Calculated properties

1. o-hafnium oxide in Pca2₁, complex of an O self-interstitial and an O self-interstitial, charge +1, spin 1/2, about C1 symmetry, nucleus: O with 3 Hf at 2.04 to 2.18 Å, 2.44 Å from the atom with the most spin: HSE06 (remark: this charge is never the stable one; the electron may be partly the host's own) ¹⁷O isotropic hyperfine coupling constant -6.21 MHz, ¹⁷O dipolar hyperfine coupling T (A∥ = a_iso + 2T) -8.92 MHz, nuclear quadrupole coupling constant of ¹⁷O 1.41 MHz, η_Q 0.79, spin-up minus spin-down electron count in the atom's Voronoi cell 0.050 electrons, s contribution to the site's PAW-sphere spin magnetisation 0.001 electrons
2. α-alumina in R3̄c, complex of a substitutional La impurity at the Al site and an O monovacancy, charge -1, spin 1/2, about C1 symmetry, nucleus: O with 3 Al at 1.79 to 1.90 Å and 1 La at 2.45 Å, 2.45 Å from the atom with the most spin: DD-PBE0 on HSE06 geometries ¹⁷O isotropic hyperfine coupling constant -33.1 MHz, ¹⁷O dipolar hyperfine coupling T (A∥ = a_iso + 2T) -5.36 MHz, nuclear quadrupole coupling constant of ¹⁷O 2.85 MHz, spin-up minus spin-down electron count in the atom's Voronoi cell 0.050 electrons